Calculated properties

1. an O vacancy near the interface of orthorhombic Hf0.5Zr0.5O2(100) on amorphous Al2O3, 0.1 Å into the amorphous Al2O3 from interface 2, at a site bonded to 2 Al + 1 Hf + 1 Zr: hybrid DFT (HSE06) (remark: one site in one model; this method missed its lab check) U_eff = E(q+1) + E(q−1) − 2E(q) at q = 0 0.94 eV